Simulation summary

Task: estimate the DFT (PBEsol) result for HgCd5Se3Te3 (space group Pm).
Answer: mean atomic volume 31.0 A^3/atom

Task: estimate the MACE-MPA-0 (machine-learned potential) result for Li5PS4Cl2 (space group Amm2).
Answer: mean atomic volume 19.1 A^3/atom

Q: What does DFT-LDA give for Ni2AuSn4 (space group R-3m)?
A: The density of states within about 0.2 eV of the Fermi energy is 0.383 states/eV per atom.

Q: What does hybrid DFT (HSE06) give for CuCoSnSe4 (space group Imma) (+3% biaxial strain in the (001) plane)?
A: The lattice parameter a is 7.598 angstrom, the b lattice parameter is 7.765 angstrom, the c-axis length is 10.23 angstrom, the mass density is 6.132 g/cm³, the average nearest-neighbor distance is 2.474 angstrom and the minimum first-shell distance around Se is 2.416 angstrom.

Task: estimate the PBEsol+DMFT result for Rh3Pt2Ni (space group P3m1) (remark: not the ground state).
Answer: maximum PM-phase persistent d-shell moment 0.388 Bohr magnetons, largest equal-time local magnetic moment of any d shell 1.331 Bohr magnetons and quasiparticle mass enhancement factor m*/m_b 1.420

Q: What does DFT (r2SCAN) give for ZrTaNb6 (space group Amm2) (strained +1.2% in shear between [001] and [010])?
A: The density of states within about 0.2 eV of the Fermi energy is 1.430 states/eV per atom, the E_strained − E_unstrained is 0.192 meV per atom and the tangential stress is 0.266 GPa.

Q: What does hybrid DFT (HSE06) give for MgCrRh2 (space group P4/mmm) (remark: without LO-TO splitting)?
A: The highest optical phonon frequency at Γ is 321 cm⁻¹.

Task: estimate the DFT (r2SCAN) result for Li2InAlSSe3 (space group P1).
Answer: E_onset (α = 10 μm⁻¹) 3.468 eV, R at 589 nm 17.32 %, RI at 589 nm 2.425, k at 589 nm 0.000, RI at 193 nm 2.280 and k at 193 nm 1.727

Q: What does hybrid DFT (HSE06) give for Sc3Ti2N4 (space group R-3m) (keeping the Sc3Zr2N4 lattice)?
A: The calculated band gap is 0.00 eV.

Q: What does DFT (PBEsol) give for Ir7Ni (space group Fm-3m) (+1.5% [110] uniaxial strain)?
A: The density of states within about 0.2 eV of the Fermi energy is 1.119 states/eV per atom, the spin polarisation near the Fermi level is 1.78 %, the maximum local spin moment is 0.870 Bohr magnetons, the E_strained − E_unstrained is 5.070 meV per atom and the uniaxial stress σ (positive in tension) is 7.757 GPa.

Q: What does DFT (PBEsol) give for IrCu4Ag (space group P3m1) (+1% [11-20] uniaxial strain)?
A: The E_strained − E_unstrained is 0.647 meV per atom and the uniaxial stress σ (positive in tension) is 1.558 GPa.

Q: What does GW (G₀W₀@r2SCAN) give for SNF (space group P-421c) (at 3 GPa)?
A: The calculated lowest direct bandgap is 6.079 eV and the median photon energy hν for optical transitions is 11.68 eV.